Simulation summary

According to r2SCAN+rVV10, H2O adsorbed on a full inhibitor layer of bis(dimethylamino)dimethylsilane (bound by SiMe2(NMe2)2 → SiC6H17N2* + ½ H2; 2.0 per nm²) on clean (110) surface of molybdenum (slab cell with a surface area of 1.54 nm²) (remark: includes a rearrangement of the surface) has a minimum interatomic distance between O of the adsorbed molecule and Mo of the substrate surface of 2.33 Å, a minimum interatomic distance between H of the adsorbed molecule and N of the substrate surface of 1.57 Å, a maximum relative elongation of the molecule's O–H bonds on adsorption of 10 % and a Bader net charge of the adsorbate of -0.07 e.
At the r2SCAN+rVV10 level, HF/NiO(100), clean surface (molecularly adsorbed at 0.73 per nm²) (remark: not checked against measurements; no Hubbard U; at best metastable, as a reacted form is lower in r2SCAN+rVV10) shows a binding energy to the surface (negative if bound) of -0.72 eV.
At the DFT-HSE06 level, the Sn–B complex (Sn_Si–B_Si) in alpha-quartz SiO2 (charge 0, spin 1/2, about C1 symmetry, nucleus: Si with 4 O at 1.61 to 1.63 Å, 3.86 Å from the atom with the most spin) (remark: the isotropic part lacks core polarization) shows a ²⁹Si Fermi contact term of 1.15 MHz and a ²⁹Si dipolar hyperfine coupling T (A∥ = a_iso + 2T) of -0.17 MHz.
According to PBEsol ΔSCF on r2SCAN+rVV10 geometries, an O atom (in CH3O3S; bonded to S) of reacted MeSO3H (split into CH3O3S (on Hf) and H (on O)) on hydroxyl-covered monoclinic HfO2(-111) with OH densities of 2.3 nm⁻² (terminal) and 2.3 nm⁻² (bridging) (adsorbate coverage of 0.76 per nm²) (remark: its lab check passed, but had no case like this; other products may be lower) has a binding energy Eb of the oxygen 1s level with respect to the vacuum level of the surface without adsorbates (calibrated to one measured line) of 536.84 eV and an O 1s CLS relative to the substrate component of 1.50 eV.
According to rev-vdW-DF2, solid SiCl4 (molecular crystal, space group P21/c, 4 formula units per primitive cell, hypothetical packing copied from the Ge analogue) (remark: this method missed its lab check on differences between like compounds; melting and decomposition are ignored; this functional's sublimation energies depend on the pseudopotentials) has a decimal logarithm of the saturated vapour pressure in Pa at -100 °C of -0.9, a decimal logarithm of the saturated vapour pressure in Pa at -50 °C of 2.3, a decimal logarithm of the saturated vapour pressure in Pa at 0 °C of 4.2, a decimal logarithm of the saturated vapour pressure in Pa at 25 °C of 5.0 and a T_sub at a vapor pressure of 1 Torr of 221 K.
According to ωB97X-D3(BJ), gaseous WCl5(SMe2)⁺ (singlet, cation of: pentachloro(dimethyl sulfide)tungsten) has a zero-point vibrational energy (ZPVE) of 2.355 eV.
According to HISS, a near-interface O dangling bond back-bonded to two Hf for amorphous HfO2 on monolayer WSe2 (1.6 Å into the a-HfO2 from interface 1) (remark: one site in one model; one charge is only metastable; the same calculation in HSE06 missed its lab check) has an Et − EV (0/-1, ML WSe2) of -0.85 eV.
At the DFT-r2SCAN level, polar orthorhombic Hf0.5Zr0.5O2 (space group 29) with cation-site Cd at 3.12% and compensating O vacancies on 1.56% of the O sublattice (zero stress, single Zr16Hf15CdO63 SQS cell, homogeneous polarization switching with polar and spacer layers interchanged) (remark: not checked against measurements) shows a reaction energy of polarization switching, E_final − E_initial, without dopant rearrangement of 13.9 meV per formula unit and a spontaneous polarization Ps (half the switched charge along c) of 48.6 μC cm⁻².
At the HSE06 on r2SCAN geometries level, interstitially incorporated Ga in amorphous AlN (net charge 0, mean of per-cell minimum-energy sites) (remark: not checked against measurements; a learned potential made the glass; charge or spin leaves the guest in some cells) shows a solution energy referenced to the isolated Ga atom of -0.66 eV.
According to rev-vdW-DF2, CH3CH2CH2CH2(ads) on CoSi2(111) with Si termination has a shortest C–Si bond length between adsorbate and surface of 1.92 Å and a carbon–carbon bond length in the adsorbate of 1.53 Å.
At the transition-state theory with Eckart tunneling on PBE0-D3(BJ)//ωB97X-D3(BJ) level, the gas-phase reaction of Ru(CO)4 with NH3 giving the oxidative-addition product RuH(NH2)(CO)4 (remark: the same calculation in ωB97M-V missed its lab check on rates; may be far slower at low pressure) shows a log10 of the high-pressure-limit rate constant (cm³ molecule⁻¹ s⁻¹) at 100 °C of -25.1, a log10 of the high-pressure-limit rate constant (cm³ molecule⁻¹ s⁻¹) at 200 °C of -22.7, a log10 of the high-pressure-limit rate constant (cm³ molecule⁻¹ s⁻¹) at 300 °C of -21.1 and a log10 of the high-pressure-limit rate constant (cm³ molecule⁻¹ s⁻¹) at 400 °C of -19.9.
According to DFT-r2SCAN, an In atom (bonded to 6 O; 3.15 Å from the defect) at interstitial H (charge -1; as H on metal; nearest metals Zn at 1.7 Å, In at 2.0 Å, Ga at 2.7 Å, In at 3.2 Å and In at 3.3 Å) in a-InGaZnO (In:Ga:Zn = 2:1:1) (remark: not checked against measurements; a learned potential made the glass; usually not the lowest form at this charge; without the cell's charged background, about 0.2 eV higher per unit of positive charge; with the core hole its sign may differ) has an initial-state In 1s binding energy relative to the average for indium in the defect-free film of -0.38 eV and a ΔEB(In 1s, initial state) with respect to the same site in the defect-free cell of 0.04 eV.